With SevenNet-0 (machine-learned potential), we obtain for a (11-20)-oriented surface of SnPb4S2Se3 (R-3m) (8.5 Å film) a surface energy σ of 0.2 J/m2.
Calculations on Fe substituting for Nb (12-fold site) in Nb3B2 (P4/mbm) (1 in 18) with PBEsol yield a density of electronic states g(E) within roughly 0.4 eV on either side of the Fermi level of 0.347 states/eV per atom, a near-EF spin polarization of 7.49 %, a total magnetic moment per cell of 1.823 μB and a maximum local spin moment of 1.839 μB.
Calculations on zirconium aluminum germanide (Zr4AlGe7) (C2) with r2SCAN yield a density of electronic states g(E) within roughly 0.4 eV on either side of the Fermi level of 0.217 states/eV per atom.
Calculations on TaTi4Nb4 (Fmm2) with r2SCAN yield a crystallographic density Dx of 7.809 g/cm³, an average nearest-neighbor distance of 2.772 angstrom, an a of 4.621 angstrom, a length of lattice vector b of 14.00 angstrom, a c of 9.785 angstrom and a Ta–neighbour distance averaged over the 8 closest atoms of 2.827 angstrom.
Calculations on a germanium-on-bismuth substitution (GeBi) (site 3 of 4) in bismuth bromide (BiBr) (P-1) (1 in 16) with rVV10 (remark: doubtful) yield a total magnetic moment per cell of 0.333 μB and a maximum local spin moment of 0.075 μB.
With HSE06, we obtain for Al3InP2As2 (Cm) an a of 13.30 angstrom, a length of lattice vector b of 4.017 angstrom and a c of 6.962 angstrom.
Calculations on a titanium-on-silicon substitution (TiSi) (4-fold site) in platinum silicide (Pt2Si3) (P6_3/mmc) (1 in 18) with r2SCAN yield a substitutional energy of -0.8 eV.
With optB88-vdW, we obtain for Al substituting for Sn in TiSnTaSe6 (P3m1) (1 in 4) (remark: doubtful: it includes the strain energy of another functional's geometry) a substitutional energy of -1.3 eV.
With HSE06, we obtain for a (100)-oriented surface of beryllium boride (Be4B) (P4/nmm) (8.3 Å film) a theoretical bandgap of 0.0 eV.
Calculations on barium zinc mercury oxide (Ba8ZnHg3O12) (P1) with PBEsol yield an energy of mixing ΔE_mix (reference states: Ba2ZnO3 and Ba2HgO3, both in space group C2/c) of 5.351 meV atom⁻¹.
Calculations on a phosphorus-on-oxygen substitution (PO) (next to 2 Ge and 1 Si) in GeSiO4 (Cmmm) (1 in 32) with r2SCAN+rVV10 yield a substitutional energy of 9.1 eV.
Calculations on a neutral missing lanthanum atom (VLa) in Cu2YLaO2Te2 (P4mm) (32-atom cell, from the pure elements) with vdW-DF-cx (remark: doubtful: it includes the strain energy of another functional's geometry) yield an E_f of 6.8 eV.
With rev-vdW-DF2, we obtain for a (100)-oriented surface of strontium hafnium sulfide (Sr2HfS4) (Pbam) (7.3 Å film) an electron affinity χ of 3.8 eV.
With rev-vdW-DF2, we obtain for a palladium-on-iridium substitution (PdIr) in intermetallic Y3Ir2AgIn3 (P31m) (1 in 6) a density of electronic states g(E) within roughly 0.4 eV on either side of the Fermi level of 0.603 states/eV per atom.
Calculations on the (110) surface of Ti2WAl (P4/mmm) (6.8 Å film) with rMS-RPBEl (remark: doubtful: it includes the strain energy of another functional's geometry) yield a surface energy σ of 2.4 J/m2.
With r2SCAN, we obtain for a neutral missing zirconium atom (VZr) in ZrHf4C2N3 (I4mm) (50-atom cell, from the pure elements) an E_f of 6.2 eV.